First-principles data

Q: What does DFT-LDA give for CaPtWO6 (P312)?
A: The hole mass (harmonic mean over directions) is 2.122 m_e, the shear modulus (Hill average) is 45.39 GPa, the Young's modulus (Hill average) is 120.7 GPa, the elastic constant C11 is 223.0 GPa and the elastic constant C12 is 125.5 GPa.

Q: What does GGA-PBEsol give for GaAl2InBAs5 (Cm)?
A: The hole mass (harmonic mean over directions) is 0.153 m_e, the shear modulus (Hill average) is 42.74 GPa, the Young's modulus (Hill average) is 107.5 GPa, the highest zone-centre vibration of the computed cell is 587.5 cm⁻¹, the energy of mixing from InAl2B2As5 and InAl2Ga2As5 in the Imm2 structure is 15.50 meV/atom and the Poisson's ratio (Hill average) is 0.258.

Q: What does LAK give for Li2RbSeCl (I4mm)?
A: The hole mass (harmonic mean over directions) is 1.819 m_e.

Task: estimate the r²SCAN result for NbTaSrBa3S9 (P3m1).
Answer: hole mass (harmonic mean over directions) 0.794 m_e

Task: estimate the r²SCAN result for CaBaPH (P6_3mc).
Answer: hole mass (harmonic mean over directions) 1.737 m_e

Q: What does r²SCAN give for Mg4GeSe4S (Cm)?
A: The hole mass (harmonic mean over directions) is 0.206 m_e, the highest zone-centre vibration of the computed cell is 249.7 cm⁻¹ and the energy of mixing from Mg4GeS5 and Mg4GeSe5 in the I4 structure is 6.300 meV/atom.

Task: estimate the rev-vdW-DF2 result for B4PAsSb2 (Pmm2) (remark: doubtful: the gap is so narrow that the bands may be inverted).
Answer: hole mass (harmonic mean over directions) 0.238 m_e

Q: What does WC give for BiLaNa2Te4 (P2/m) (remark: doubtful)?
A: The hole mass (harmonic mean over directions) is 0.404 m_e.